Compound & Symmetry & Functional & Lowest Γ-point phonon frequency excluding acoustic modes (imaginary reported as negative) [1/cm] & ab-plane electron-phonon resistivity at 300 K [uOhm cm] & Phonon-induced electrical resistivity in the c direction at 300 K [uOhm cm] & Electron-phonon coupling parameter & Mean free path of electrons at 300 K [nm] \\
\hline
Ti$_2$NbMo$_3$N$_6$ & R3 & DFT-PBEsol & 172.8 & 20.63 & 59.72 & 0.457 & 5.598 \\